At the DFT (r2SCAN) level, V3P (No. 82) shows a first-neighbor distance r(V–V) of 2.31 angstrom and a shortest V–P bond length of 2.36 angstrom.

At the DFT (r2SCAN) level, Na2ErWO8P (No. 73) shows a mean Bader charge on sodium atoms of 0.91 e, a mean Bader charge on erbium atoms of 2.29 e, a mean Bader charge on tungsten atoms of 2.94 e, a mean Bader charge on phosphorus atoms of 3.88 e and a mean Bader charge on oxygen atoms of -1.37 e.

At the DFT (r2SCAN) level, NaGe (No. 15) shows a first-neighbor distance r(Ge–Ge) of 2.52 angstrom and a shortest Na–Ge bond length of 2.87 angstrom.

At the DFT (r2SCAN) level, Co3CaGe2 (No. 191) shows an imaginary part of the interband dielectric function at 3 eV of 11 and an imaginary part of the interband dielectric function at 5 eV of 7.8.

At the DFT (r2SCAN) level, PuKF4 (No. 123) shows an electron DOS mass m_de of 16 m_e, a 300 K effective density of conduction-band states N_C of 1.6e+21 cm⁻³, a splitting between the lowest CB and the next like-spin CB of 0.01 eV, a hole DOS mass m_dh of 48 m_e, a N_v at room temperature of 8.5e+21 cm⁻³ and a spacing between the uppermost valence band and the next one of like spin of 0.00 eV.

At the DFT (r2SCAN) level, CaFe2O4-type Ru2NaO4 shows a largest local spin moment inside an integration sphere of 0.80 μB and a stabilization energy of the best altermagnetic state over the best competing magnetic state of -13 meV per magnetic atom.

At the r2SCAN + spin-orbit coupling level, Hg2As3Br (C2/c) shows an E_g (r2SCAN+SOC) of 1.18 eV.

According to DFT (r2SCAN), Ni2Ti2GeSb (No. 122) (remark: metallic, and in good metals electrons carry most of the heat) has a ratio of bulk to shear moduli (K/G) of 1.85, a longitudinal speed of sound of 6.01 km/s, a shear wave velocity of 3.37 km/s, an average speed of sound of 3.75 km/s, a Debye temperature of 443 K and a κ_L,min of 1.1 W/m·K.

According to DFT (r2SCAN), Pd3NiTi2ZrAs4 (No. 6) has a mean Bader charge on zirconium atoms of 1.69 e, a mean Bader charge on titanium atoms of 1.46 e, a mean Bader charge on nickel atoms of -0.09 e, a mean Bader charge on palladium atoms of -0.49 e and a mean Bader charge on arsenic atoms of -0.76 e.

At the DFT (r2SCAN) level, PdLiRbF6 (No. 149) shows a magnitude of the Li quadrupole coupling constant of 0.012 MHz, a highest-frequency Li NQR line of 0.006 MHz, a principal component of the electric field gradient at the fluorine site of 21.2 ×10²¹ V/m² and an asymmetry parameter η of the F EFG tensor of 0.12.

According to r2SCAN+U, Ni6OF11 (No. 38) has a cell volume per atom of 11.1 Å³/atom.

According to DFT (r2SCAN), ReTlNaF6 (No. 163) has an electron DOS mass m_de of 37 m_e, a 300 K effective density of conduction-band states N_C of 5.7e+21 cm⁻³, a splitting between the lowest CB and the next like-spin CB of 0.01 eV, a hole DOS mass m_dh of 34 m_e, a N_v at room temperature of 4.9e+21 cm⁻³ and a spacing between the uppermost valence band and the next one of like spin of 0.00 eV.

At the r2SCAN+rVV10 shifted to the HSE06 gap level, UAgKS3 (No. 63) shows a static index of refraction (electronic only) of 2.32, an electronic dielectric constant of 5.39, a n(589 nm) of 2.51, a double refraction at long wavelengths of 0.294, a birefringence at 589 nm of 0.465 and a direct absorption onset at α = 1 μm⁻¹ of 2.45 eV.

According to r2SCAN+U shifted to the HSE06 gap, Na2UTaO6 (P4mm) has an ordinary-ray index of refraction at a wavelength of 589 nm of 2.00 and a refractive index n in the crystallographic c direction at λ = 589 nm of 2.01.

At the r2SCAN+U level, V5O12 (No. 5) shows a ratio of bulk to shear moduli (K/G) of 1.87, a longitudinal speed of sound of 5.14 km/s, a shear wave velocity of 2.87 km/s, an average speed of sound of 3.20 km/s, a Debye temperature of 396 K and a κ_L,min of 1.0 W/m·K.

According to DFT (r2SCAN), TbAl2Ge2 (P-3m1) has a reflectivity for light of wavelength 450 nm of 46 %, a reflectivity for light of wavelength 550 nm of 44 %, a reflectivity for light of wavelength 633 nm of 43 % and a reflectivity for light of wavelength 650 nm of 44 %.